Calculated properties

| Formula | Case | Theory | Remark | Result |
|---|---|---|---|---|
| Sn–O bond-breaking reaction of H3PO4 with the Sn(OH)3-OSn(OH)2CH3 cluster (Sn-oxo photoresist model) in water | 1 M etchant, 3 extra explicit solvent waters, competing path to the lowest found, bond from metal to incoming group forms first | ωB97M-V/SMD//B3LYP-D4 | this method missed its lab check; rough, as a constrained structure stands in for a saddle; the metal has fewer neighbors than in many solids, so may react far more easily than its film; the metal may hold too few waters; ωB97M-V's barriers on metals are below measured ones; forms with a further bridge, which can be much lower, were left out | effective activation Gibbs energy at 25 °C (maximum rise above the lowest preceding minimum, reactants included) 44.1 kJ mol⁻¹ |
| SiH3–NHSiH3 + H3PO4 reaction in water (Si–N cleavage, cluster model of H-rich nitride or polysilazane) | 3 additional explicit H₂O, etchant at 1 mol L⁻¹, associative reaction path | PBE0-D3(BJ)/SMD//B3LYP-D4 | this method missed its lab check; rough, as its top isn't a saddle; ωB97M-V's Si-N barriers are far below those from measured etch rates | effective activation Gibbs energy at 25 °C (maximum rise above the lowest preceding minimum, reactants included) 53.1 kJ mol⁻¹; log10 of the Eyring rate constant per bond (s⁻¹) at 25 °C and 1 M etchant 3.5 |
| the aqueous cleavage of the Ta-O bond of TaO(OH)2-OTaO(OH)2 (a cluster model of Ta2O5) by acid hydrolysis with H3O⁺ | 2 further explicit waters, etchant at 1 mol/L, hydrolysis | ωB97M-V/SMD//B3LYP-D4 | this method missed its lab check; rough, as its top isn't a saddle; the metal has fewer neighbors than in many solids, so may react far more easily than its film; the metal may hold too few waters; ωB97M-V's barriers on metals are below measured ones; forms with a further bridge, which can be much lower, were left out | effective activation Gibbs energy at 25 °C (maximum rise above the lowest preceding minimum, reactants included) 55.8 kJ mol⁻¹; log10 of the Eyring rate constant per bond (s⁻¹) at 25 °C and 1 M etchant 3.0 |
| Ge(GeH3)2(OH)-GeH3/H2O etch reaction (germanium cluster model, Ge-Ge bond breaking, H3PO4-assisted, aqueous) | adduct-free direct alternative to the lowest reaction path identified, at 1 M etchant with 3 more explicit waters | LC-ωPBE-D3(BJ)/SMD//B3LYP-D4 | this method missed its lab check; ωB97M-V's barriers for Ge and SiGe are far above those from measured etch rates | effective activation Gibbs energy at 25 °C (maximum rise above the lowest preceding minimum, reactants included) 160.2 kJ mol⁻¹ |
| wet-etch step in which HCl in water breaks the Al-P bond of the AlP cluster model Al(OH)2(H2O)-PH2 | 3 additional explicit water molecules, 1 M pre-associated etchant, alternative to the lowest pathway found, incoming group binds to the metal first | r2SCAN-D4/SMD//B3LYP-D4 | this method missed its lab check; the metal has fewer neighbors than in many solids, so may react far more easily than its film; the metal may hold too few waters; ωB97M-V's barriers on metals are below measured ones | effective activation Gibbs energy at 25 °C (maximum rise above the lowest preceding minimum, reactants included) 40.5 kJ mol⁻¹ |
| reaction SiH(SiH3)2-SiH3 + OH⁻ (Si-Si cleavage, aqueous, Si cluster model) | cluster-continuum, 1 added explicit waters, etchant at 1 M, addition–elimination via an adduct | r2SCAN-D4/SMD//B3LYP-D4 | this method missed its lab check; with so few waters the barrier may be far off | effective activation Gibbs energy at 25 °C (maximum rise above the lowest preceding minimum, reactants included) 33.8 kJ mol⁻¹; log10 of the Eyring rate constant per bond (s⁻¹) at 25 °C and 1 M etchant 6.9 |
| wet-etch step in which HF in water breaks the Zn-S bond of the ZnS cluster model Zn(OH)(H2O)2-SH | 3 additional explicit water molecules, 1 M etchant, pathway in which the metal first binds the incoming group | r2SCAN-D4/SMD//B3LYP-D4 | this method missed its lab check; the metal has fewer neighbors than in many solids, so may react far more easily than its film; the metal may hold too few waters; ωB97M-V's barriers on metals are below measured ones | effective activation Gibbs energy at 25 °C (maximum rise above the lowest preceding minimum, reactants included) 65.1 kJ mol⁻¹; log10 of the Eyring rate constant per bond (s⁻¹) at 25 °C and 1 M etchant 1.4 |
| oxidation of the Si-H bond of SiH(GeH3)2-H (SiGe cluster model) by H2O2(aq) with HF(aq) | +3 explicit H2O, [etchant] = 1 mol/L, preassociated, alternative to the lowest path, single-step oxidation | ωB97M-V/C-PCM//B3LYP-D4 | this method missed its lab check | effective activation Gibbs energy at 25 °C (maximum rise above the lowest preceding minimum, reactants included) 164.6 kJ mol⁻¹ |